| Crystal | Space group | Case | Method | Result |
|---|---|---|---|---|
| AgNa₂CsO₂ | No. 139 | - | GGA-PBEsol | lattice parameter along the a axis 4.748 angstrom; unit-cell edge length c 10.00 angstrom; theoretical density 4.694 g/cc; average nearest-neighbor distance 2.310 angstrom |
| PtPdIr₂Ca₄N₄ | No. 69 | - | r²SCAN | lattice parameter along the a axis 7.429 angstrom; unit-cell edge length b 7.619 angstrom; unit-cell edge length c 14.24 angstrom; theoretical density 7.434 g/cc; average nearest-neighbor distance 2.110 angstrom |
| Al₂Co₄MoTa | No. 123 | +1.5% (001) biaxial strain | GGA-PBEsol | lattice parameter along the a axis 4.192 angstrom; unit-cell edge length c 5.771 angstrom; theoretical density 9.280 g/cc; average nearest-neighbor distance 2.539 angstrom; shortest Mo–neighbor distance in the first coordination shell 2.533 angstrom; longest Mo–X distance (X = first-shell neighbor) 2.533 angstrom |
| AlPt₂Ti | No. 225 | - | r²SCAN | lattice parameter along the a axis 6.241 angstrom; theoretical density 12.70 g/cc; average nearest-neighbor distance 2.703 angstrom |
| GaNiMgO₄ | No. 74 | +0.5% (100) biaxial strain | r²SCAN | lattice parameter along the a axis 5.808 angstrom; unit-cell edge length b 5.934 angstrom; unit-cell edge length c 8.063 angstrom; theoretical density 5.180 g/cc; average nearest-neighbor distance 1.897 angstrom; shortest Mg–neighbor distance in the first coordination shell 2.029 angstrom |
| FeCo3B4 | Pm | -0.75% uniaxial strain along [010] | GGA-PBEsol | lattice parameter along the a axis 3.908 angstrom; unit-cell edge length b 3.004 angstrom; unit-cell edge length c 5.143 angstrom; theoretical density 7.588 g/cc; average nearest-neighbor distance 1.950 angstrom; shortest Fe–neighbor distance in the first coordination shell 2.083 angstrom |
| BaIrO2 | Cmcm | +1% biaxial strain in the (010) plane | r²SCAN | lattice parameter along the a axis 5.743 angstrom; unit-cell edge length b 9.347 angstrom; unit-cell edge length c 5.207 angstrom; theoretical density 8.592 g/cc; average nearest-neighbor distance 2.206 angstrom; shortest O–neighbor distance in the first coordination shell 2.032 angstrom |
| MoV₂TaO₆ | No. 146 | +0.8% (0001) biaxial strain | r²SCAN | lattice parameter along the a axis 5.021 angstrom; unit-cell edge length c 14.81 angstrom; theoretical density 7.315 g/cc; average nearest-neighbor distance 2.020 angstrom; shortest Ta–neighbor distance in the first coordination shell 2.031 angstrom; longest Ta–X distance (X = first-shell neighbor) 2.106 angstrom |